Computed values

Calculations on YAl2Si2 (P-3m1, trigonal) (at p = 6 GPa) with SevenNet-0 (machine-learned potential) yield a softest optical mode frequency at q = 0 (negative if unstable) of 133.2 cm⁻¹.
Calculations on Ag2GeWSe6 (R3, rhombohedral) with PET-OMat-S (machine-learned potential) yield a softest optical mode frequency at q = 0 (negative if unstable) of 30.90 cm⁻¹.
Calculations on iron monoaluminide (Pm-3m, cubic) (under uniaxial strain of -1% in the [001] direction) with GGA-PBEsol yield a softest optical mode frequency at q = 0 (negative if unstable) of 360.0 cm⁻¹.
With GGA-PBEsol, we obtain for ilmenite-type lithium metaarsenate (R-3, rhombohedral) (-0.8% equibiaxial strain in (0001)) a softest optical mode frequency at q = 0 (negative if unstable) of 201.2 cm⁻¹, a mean high-frequency relative permittivity of 3.587, a mean long-wavelength refractive index of 1.894 and a signed birefringence (nε − nω) of -0.216.
Calculations on a sheet of Mo2SSe3 (+4% uniaxial strain along a shortest lattice vector) with SevenNet-0 (machine-learned potential) yield a softest optical mode frequency at q = 0 (negative if unstable) of 79.80 cm⁻¹.
Calculations on Mg2ZnO3 (P-3m1, trigonal) (+3% equibiaxial strain in (0001)) with GGA-PBEsol yield a softest optical mode frequency at q = 0 (negative if unstable) of 126.3 cm⁻¹, a mean high-frequency relative permittivity of 3.828, a mean long-wavelength refractive index of 1.956 and a signed birefringence (nε − nω) of -0.041.
With GFN1-xTB (tight binding), we obtain for AlB3N2P2 (P-6m2, hexagonal) a softest optical mode frequency at q = 0 (negative if unstable) of -225.9 cm⁻¹.
Calculations on mercury telluride (P3221, trigonal) (+1% equibiaxial strain in (0001)) with GGA-PBE yield a softest optical mode frequency at q = 0 (negative if unstable) of 17.57 cm⁻¹.
With MACE-MPA-0+D3(BJ) (machine-learned potential), we obtain for Bi3SbSe6 (R-3m, rhombohedral) a softest optical mode frequency at q = 0 (negative if unstable) of 43.92 cm⁻¹.
Calculations on MgCdSn2O6 (R3) with GGA-PBE yield a softest optical mode frequency at q = 0 (negative if unstable) of 111.0 cm⁻¹.
Experimentally, unstrained BaTiO3 (P4mm) has an electronic permittivity of 5.8 (square of refractive index), a refractive index of 2.4 (average) and a size of the birefringence of 0.064 (single crystal, at 600 nm). Calculations on tetragonal barium titanate (-0.5% equibiaxial strain in (001)) with GGA-PBEsol yield a softest optical mode frequency at q = 0 (negative if unstable) of -55.08 cm⁻¹, a mean high-frequency relative permittivity of 6.141, a mean long-wavelength refractive index of 2.478 and a signed birefringence (nε − nω) of -0.172.
Calculations on PdNiSi4 (R-3m) with PET-OMat-S (machine-learned potential) (remark: doubtful: it relaxed to a cell whose proportions differ from the given one's by over 8%) yield a softest optical mode frequency at q = 0 (negative if unstable) of 60.22 cm⁻¹.
With GGA-PBE, we obtain for Li2CoCl4 (Cmmm, orthorhombic) (under uniaxial strain of +1.6% in the [100] direction) a softest optical mode frequency at q = 0 (negative if unstable) of 96.29 cm⁻¹.
Calculations on titanium diselenide (P-3m1, trigonal) (with the lattice vectors of SnSe2) with PBE+D3(BJ) yield a softest optical mode frequency at q = 0 (negative if unstable) of -36.17 cm⁻¹.
Calculations on ZnCd2 (I4/mcm, tetragonal) with PET-OMAD-S (machine-learned potential) yield a softest optical mode frequency at q = 0 (negative if unstable) of 48.96 cm⁻¹.
With PET-OMat-S (machine-learned potential), we obtain for NiCu4Al2 (R3m, rhombohedral) a softest optical mode frequency at q = 0 (negative if unstable) of 55.72 cm⁻¹.
With Tersoff (force field), we obtain for ordered Si0.5Ge0.5 (P-3m1, trigonal) (+2.4% equibiaxial strain in (0001)) a softest optical mode frequency at q = 0 (negative if unstable) of 82.52 cm⁻¹.
With GGA-PBEsol, we obtain for a sheet of Sb2STe2 (+1.5% biaxial strain in its plane) a softest optical mode frequency at q = 0 (negative if unstable) of 46.80 cm⁻¹.
With PET-MAD-S 1.6 (machine-learned potential), we obtain for GaSb2PAs2 (I-4m2, tetragonal) a softest optical mode frequency at q = 0 (negative if unstable) of -73.78 cm⁻¹.
With r²SCAN, we obtain for TaW2 (Fmmm, orthorhombic) ((001) plane strained biaxially by +1.5%, remaining dimensions unchanged) a softest optical mode frequency at q = 0 (negative if unstable) of 120.1 cm⁻¹.
Calculations on RuCo4Ni2 (Cm, monoclinic) with PET-OMat-S (machine-learned potential) yield a softest optical mode frequency at q = 0 (negative if unstable) of 123.3 cm⁻¹.
With MACE-MPA-0 (machine-learned potential), we obtain for Mo2WN3 (Cmc21, orthorhombic) a softest optical mode frequency at q = 0 (negative if unstable) of 110.7 cm⁻¹.
With GGA-PBEsol, we obtain for In5GaP6 (P31m, trigonal) a softest optical mode frequency at q = 0 (negative if unstable) of 52.82 cm⁻¹.
With MACE-MPA-0 (machine-learned potential), we obtain for BaK2S2 (P-3m1, trigonal) a softest optical mode frequency at q = 0 (negative if unstable) of 77.40 cm⁻¹.